Task: estimate the r2SCAN+rVV10 result for the reaction BCl3(g) + H* → BCl2* + HCl(g) (exchange with a surface group; the two bonds swap partners) at a surface Si atom at a step's edge on Si(001)-(2×1)-H surface with SB steps (unrebonded) (4.73 nm² cell).
Answer: change in activation energy on including ZPE, with the adsorbed state as the initial state -0.08 eV, zero-point vibrational contribution to the energy of the activated complex, relative to the separated reactants -0.06 eV, ZPE shift of the initial-state adsorption energy (before reaction) 0.01 eV and zero-point energy correction to the reaction energy from the separated reactants to the separated products -0.04 eV

Q: What does r2SCAN on r2SCAN+rVV10 geometries give for a C atom (bonded to H, O and 2 C) of intact adsorbed iPrOH on clean (10-10) surface of AlN (coverage 1.08 per nm²) (remark: at best metastable, as a reacted form is lower)?
A: The ground-state Bader charge of C is 0.37 e, the final-state partial charge on C from Bader analysis, including the charge of the core hole is -0.62 e and the adsorbate's uptake of Bader electrons in response to core ionisation (overstates the charge transfer) is 0.20.

Q: What does r2SCAN give for a Zn atom (bonded to 4 O at 1.95 to 2.03 Å) in low-density a-InGaZnO₄ (ρ = 5.24 g/cm³) (defect-free, quenched sample 6) (remark: such values missed their lab check; a learned potential made the glass; the sign means little, as η is near 1)?
A: The C_Q(⁶⁷Zn) is -13.9 MHz and the ηQ is 0.96.

Task: estimate the CCSD(T)//ωB97X-D3(BJ) result for the gas-phase ion-pair formation e⁻ + AlMeI → AlMe⁺ + I⁻ + e⁻ (remark: not checked against measurements).
Answer: thermodynamic threshold energy at 0 K 6.97 eV

Task: estimate the TASK result for the hydrogen interstitial (H_i) in the vicinity of the Si(001)–SiO₂ interface (structural model 3) (5.6 Å into the amorphous SiO2 from interface 1, bonded to 1 O at charge +1, bonded to 1 Si at charge -1) (remark: one site in one model; one charge is only metastable; a lower state of another sort isn't counted; its depth differs with its charge; the same calculation in HSE06 missed its lab check).
Answer: ε(0/-1) − E_VBM, Si -0.24 eV

Task: estimate the LDA result for gallium-doped wurtzite Al₀.₆₇Sc₀.₃₃N (16.7% of cation sites) ((0001) film at 0% biaxial strain, one quasi-random Al24Sc16Ga8N48 cell) (remark: not checked against measurements).
Answer: open-circuit LA velocity along c, vL^D 8.05 km/s

Task: estimate the ωB97M-V/C-PCM//B3LYP-D4 result for the aqueous cleavage of the Si-O bond of SiH-O at a corner of the cage Si4O6, whose other corners bear H (a cluster model of hydrogen silsesquioxane) by water (3 further explicit waters, in pure water, an alternative to the lowest path found, associative path) (remark: this method missed its lab check; rough, as a constrained structure stands in for a saddle).
Answer: Gibbs energy of activation at 25 °C taken as the largest increase from the reactants or any preceding minimum 75.5 kJ mol⁻¹

Q: What does transition-state theory on r2SCAN+rVV10 give for the reaction PH3(g) → PH2* + H* (dissociative adsorption) at two bonded surface atoms (bare Ge and bare Ge) on otherwise H-passivated Si(110) surface (1.25 nm² cell) (remark: this method missed its lab check on barriers)?
A: The log k (base 10, s⁻¹) referenced to the adsorbed state, T = 800 °C is 9.2 and the log k (base 10, s⁻¹) referenced to the adsorbed state, T = 1000 °C is 9.7.